First-principles data

compound, symmetry, case, theory, remark, result
PbSi2CGe2, P3m1, -, LAK, "doubtful: the cells may differ in a second way, such as a distortion that only some of them made, so their differences needn't come from the stated change", density of states within about 0.2 eV of the Fermi level 0.281 states/eV per atom
LuYZrTa, Pmm2, -1.5% biaxial strain in the (001) plane, r2SCAN meta-GGA, -, longest distance from Y to its first shell of neighbours 3.497 Å; strain normal to the (001) plane 1.474 %
monoclinic FeMn2AsO7, #8, -, PBE+U, -, volume 13 Å³ per atom
tetragonal PbFe2BaO6, #123, -, AM05, doubtful: it includes the strain energy of another functional's geometry, energy of formation -1.6 eV per atom